YInN2 (C2/m) | r²SCAN | formation energy: -0.99 eV/atom
MgGeO3 (P4mm) | r2SCAN+rVV10 | electron effective mass: 0.26 m_e
Sr3As2 (P-3m1) | optB86b-vdW (remark: doubtful: it includes the strain energy of another functional's geometry) | formation energy: -1.15 eV/atom [measured: Sr3As2 (phase not stated): formation enthalpy = -147.3 kcal/mol (298 K)]
fcc Ar (Fm-3m), at 4.5 GPa | HSE06+D3 | lattice constant a: 4.738 Å | density: 2.494 g/cm³ | mean distance to the nearest neighbour: 3.350 Å | shortest distance from Ar to its first shell of neighbours: 3.350 Å | longest distance from Ar to its first shell of neighbours: 3.350 Å | change in volume: -37.65 % [measured: Ar (fcc, Fm-3m) at ambient pressure: a = 5.31 Å (lower-temperature entry of two), density = 1.771 g/cm³ (0 K)]